DFT results

Crystal & Case & Functional & Remark & ICOHP averaged over the bonds from added O to its Al neighbours (3 bonded, one or more over 0.6 Å higher than the O) [eV] & Mean O–Al bond index ICOBI for added O located more than 0.6 Å below the topmost of its 3 bonded Al \\
\hline
clean Al(110) surface after uptake of 13.3 O atoms/nm² & 0.90 nm² cell & r2SCAN+rVV10 & a rebuilt layer, which a real surface needn't reach; from a provisional projection & -5.39 & 0.51 \\